First-principles data

hybrid DFT (HSE06) gives La₅P₃Te in R3m a calculated density of 5.39 g/cm3 and a ΔE vs. competing phases of 29 meV atom⁻¹. r²SCAN+rVV10 gives CoSiTe₃ in R3̄ (ISPIN = 1) a calculated density of 6.15 g/cm3 and a cohesive energy (E_coh) of 3.58 eV per atom. r²SCAN+U+rVV10 gives Bi₂CuCoO₆ in P1 a calculated density of 8.41 g/cm3 and a ΔE vs. competing phases of 38 meV atom⁻¹. r²SCAN+U gives YMnO₂(BO₃) in Pmmn a calculated density of 3.81 g/cm3 and a ΔE vs. competing phases of 235 meV atom⁻¹. DFT (r2SCAN) gives AuInGa2O6 in I4/mcm a calculated density of 8.29 g/cm3, a ΔE vs. competing phases of 264 meV atom⁻¹, a cohesive energy (E_coh) of 4.14 eV per atom and a DOS(E_F) of 0.21 per eV per atom. DFT (r2SCAN) predicts that Ba₃Sb₂P₄ in P2₁ has a calculated density of 4.69 g/cm3, a ΔE vs. competing phases of 54 meV atom⁻¹ and a cohesive energy (E_coh) of 3.67 eV per atom. DFT (r2SCAN) gives ScRuSn2 in P42/mnm a calculated density of 7.24 g/cm3, a ΔE vs. competing phases of 217 meV atom⁻¹, a cohesive energy (E_coh) of 4.49 eV per atom and a DOS(E_F) of 0.78 per eV per atom. r²SCAN+U gives double perovskite Ba₂MnWO₆ in Fm3̄m a calculated density of 7.28 g/cm3 and a ΔE vs. competing phases of -59 meV atom⁻¹.